First-principles data

[ωB97M-V/SMD//B3LYP-D4] aqueous etching reaction in which HF acts with H3PO4 to split the Si–N bond of Si(NH2)F2-NHSiH3 (a model cluster for Si3N4), reactants plus 3 explicit H2O, preformed etchant complex conc. 1 M, associative mechanism (remark: this method missed its lab check; no saddle was found, so a constrained structure stands in for it): E_elec rel. to isolated reactants (TS1, Si-O formation/H transfer) = -14.1 kJ/mol, relative electronic energy of TS4 (Si–O bond breaking, separated reactants set to zero) = -109.7 kJ/mol
[ωB97M-V/SMD//B3LYP-D4] reaction in which HO2⁻ in water oxidizes the silicon–silicon bond of the Si model cluster SiH2(SiH3)-SiH3, 2 more waters included explicitly, 1 mol dm⁻³ etchant, oxidation proceeds stepwise (remark: this method missed its lab check; the vibrations don't confirm a saddle): electronic energy change from the separated reactants to the first transition state (forming the Si-O bond) = -24.9 kJ/mol
[ωB97M-V/SMD//B3LYP-D4] the aqueous cleavage of the Ge-O bond of Ge(OH)-OGeOH (a cluster model of GeO) by HF2⁻, 3 further explicit waters, etchant at 1 mol/L, associative path (remark: this method missed its lab check; no saddle was found, so a constrained structure stands in for it): E_elec rel. to isolated reactants (TS1, Ge-F formation/H transfer) = -31.0 kJ/mol
[ωB97M-V/SMD//B3LYP-D4] OH⁻-driven scission of the Si–P bond of SiF3–PH2, a cluster model of P-doped silicon, in aqueous solution, with 3 extra explicit water molecules and 1 M etchant, via an associative route (remark: this method missed its lab check; no saddle was found, so a constrained structure stands in for it): E_elec rel. to isolated reactants (TS1, Si-O formation/H transfer) = -18.5 kJ/mol